DFT results

formula, space group, system, theory, Mössbauer isomer shift (IS) of iron-57 [mm/s]
monoclinic iron nickel arsenide (Fe3NiAs4), "Pm, monoclinic", element: Fe, "r²SCAN, calibrated", 0.48
tetragonal lanthanum iron rhodium silicide (LaFeRhSi2), "P4/nmm, tetragonal", element: Fe, "r²SCAN, calibrated", 0.19
monoclinic FeGe2MgO6, "C2/c, monoclinic", -, "r²SCAN, calibrated", 1.08